First-principles data

Ni2CuPtFe (#8), ordering with R3m symmetry, 40% of pairs unlike | EAM (force field) | total energy with respect to the Pm configuration with 47% unlike-atom pairs -0.525 meV/atom